Computed values

Q: What does r2SCAN+SOC give for a neutral As vacancy (site 2 of 3) in In<sub>6</sub>NAs<sub>5</sub> [Cm] (pure-element reservoirs, 36-atom supercell) (remark: doubtful: it includes the strain energy of another functional's geometry)?
A: The formation energy is 2.27 eV.

Task: estimate the r2SCAN+SOC result for a neutral H interstitial in NaIrPb2O6 [R3] (40-atom cell, from the pure elements) (remark: doubtful: it includes the strain energy of another functional's geometry).
Answer: formation energy -0.81 eV

Task: estimate the SevenNet-l3i5 (machine-learned potential) result for a neutral Nb vacancy in Ba<sub>2</sub>TlNbO<sub>6</sub> [R-3] (pure-element reservoirs, 40-atom supercell).
Answer: formation energy 14.41 eV

Q: What does r2SCAN give for a neutral Ti-on-Sr antisite in Sr<sub>2</sub>ZrTiO<sub>6</sub> [I4/m] (pure-element reservoirs, 30-atom supercell)?
A: The formation energy is 3.18 eV.